First-principles data

Within r2SCAN+rVV10, orthorhombic Ba2ZnBi2 (010)/tetragonal SrO2 (001) is found to have an interfacial work of separation of 1.13 J/m^2, a shortest interfacial contact distance of 2.13 Å and an interface dipole Δ of -0.884 eV.
Within r2SCAN+rVV10, α-CaF2 (111)/β-BeO2H2 (001) is found to have an interfacial work of separation of 0.515 J/m^2, a shortest interfacial contact distance of 1.59 Å and an interface dipole Δ of -0.964 eV.
Within r2SCAN+rVV10, orthorhombic CuSe2 (101)/tetragonal SnF4 (001) (remark: this method failed a lab check: work of separation) is found to have an interfacial work of separation of 0.231 J/m^2.
rhombohedral SbI3 (10-11)/tetragonal ZnF2 (110) was studied in r2SCAN+rVV10, where its interfacial work of separation equals 0.264 J/m^2, its shortest interfacial contact distance equals 2.85 Å and its interface dipole Δ equals -1.08 eV.
Within r2SCAN+rVV10, Cmcm V2B3(010) on Fm-3m MgO(100) (remark: this method failed a lab check: work of separation) is found to have an interfacial work of separation of 2.87 J/m^2.
Within r2SCAN+rVV10, t-ZrO2 (001)/monoclinic HfSe3 (001) is found to have an interfacial work of separation of 0.350 J/m^2, a shortest interfacial contact distance of 3.18 Å and an interface dipole Δ of 0.780 eV.
Within r2SCAN+rVV10, Cmcm BaPd(010) on F-43m HfPdSn(100) (remark: this method failed a lab check: work of separation) is found to have an interfacial work of separation of 1.45 J/m^2.
Within r2SCAN+rVV10, cubic Si (110)/monoclinic La2Si2O7 (011) is found to have an interfacial work of separation of 0.953 J/m^2, a shortest interfacial contact distance of 1.71 Å and an interface dipole Δ of 2.91 eV.
rhombohedral Pt3Te4 (0001)/B1 NaH (100) was studied in r2SCAN+rVV10 (remark: this method failed a lab check: work of separation), where its interfacial work of separation equals 0.287 J/m^2.
Fm-3m NaI(100) on I4/mmm Rb2CaH4(001), fit 2 was studied in r2SCAN+rVV10, where its interfacial work of separation equals 0.171 J/m^2, its shortest interfacial contact distance equals 2.35 Å and its interface dipole Δ equals 0.589 eV.
cubic Si (110)/orthorhombic InGaN2 (100) [wurtzite (11-20)] was studied in r2SCAN+rVV10, where its interfacial work of separation equals 2.47 J/m^2, its shortest interfacial contact distance equals 1.74 Å and its interface dipole Δ equals 0.982 eV.
Within r2SCAN+rVV10, cubic GaAs (100)/tetragonal BaWO4 (001) is found to have an interfacial work of separation of 0.770 J/m^2, a shortest interfacial contact distance of 2.11 Å and an interface dipole Δ of 1.51 eV.